Simulation summary

| Crystal | Symmetry | System | Theory | Remark | Result |
|---|---|---|---|---|---|
| wurtzite AlN | P63mc | Ti on Al's site, charge 0, spin 1/2, about Cs symmetry, nucleus: Al with 4 N at 1.87 to 1.90 Å, 3.13 Å from the atom with the most spin, mean of 2 alike | DD-PBE0 on HSE06 geometries | the sign means little, as η is near 1 | aluminum-27 nuclear quadrupole coupling eQV_zz/h -1.71 MHz |
| α-aluminum(III) oxide | - | N–Cu defect pair (N_O–Cuᵢ), charge +1, spin 1/2, about C1 symmetry, nucleus: Al with 5 O at 1.87 to 1.98 Å and 1 N at 1.99 Å, 3.6 Å from the atom with the most spin | hybrid DFT (HSE06) | - | aluminum-27 nuclear quadrupole coupling eQV_zz/h -4.67 MHz; electric field gradient asymmetry parameter 0.31; local spin population from Voronoi analysis 0.009 electrons; s-orbital spin population in the atom's PAW sphere 0.002 electrons; integrated p spin density inside the atomic PAW sphere 0.003 electrons; Nd↑ − Nd↓ in the atom's PAW sphere 0.002 electrons |
| hafnium zirconate (HfZrO₄) | Pc, #7 | Al–F defect pair (Al_Hf–F_O), polar orthorhombic phase, Hf and Zr in alternate (001) planes, charge -1, spin 1/2, on the O site with 2 Hf and 1 Zr at a mean 2.11 Å, about C1 symmetry, nucleus: Al with 5 O at 1.89 to 2.00 Å and 1 F at 1.93 Å, part of the defect, 4.05 Å from the atom with the most spin | PBEsol on HSE06 geometries | - | aluminum-27 nuclear quadrupole coupling eQV_zz/h 4.46 MHz; local spin population from Voronoi analysis 0.000 electrons |
| anatase TiO2 | I41/amd | Al on Ti's site next to F on O's site, charge +1, spin 1/2, about C1 symmetry, nucleus: Al with 5 O at 1.84 to 1.94 Å and 1 F at 1.90 Å, part of the defect, 1.94 Å from the atom with the most spin | DD-PBE0 on HSE06 geometries | a lower, rearranged state exists; the sign means little, as η is near 1 | aluminum-27 nuclear quadrupole coupling eQV_zz/h -3.32 MHz |
| zirconium(IV) silicate (ZrSiO₄) | I4₁/amd, #141 | Al–H defect pair (Al_Si–Hᵢ), charge -1, spin 1/2, about C1 symmetry, nucleus: Al with 4 O at 1.71 to 1.78 Å, part of the defect, 3.86 Å from the atom with the most spin | r²SCAN on HSE06 geometries | this charge is never the stable one | aluminum-27 nuclear quadrupole coupling eQV_zz/h -11.4 MHz; local spin population from Voronoi analysis 0.001 electrons |